First-principles data

K2H6SiO6 (R-3) by MACE-MPA-0 (machine-learned potential) -> enthalpy of formation -1.67 eV per atom